Simulation summary

Crystal	Space group	Functional	Result
CuBC4N4	P-43m	r2SCAN	field gradient Vzz (Cu) 0.00 ×10²¹ V/m²; field gradient Vzz (B) 0.00 ×10²¹ V/m²; field gradient Vzz (C) -4.41 ×10²¹ V/m²; field gradient's asymmetry (C) 0.00; field gradient Vzz (N) -6.59 ×10²¹ V/m²; field gradient's asymmetry (N) 0.00
CsAg3Cl6 (cesium silver chloride)	P1	r²SCAN+rVV10	states at the Fermi level 0.090 per eV per atom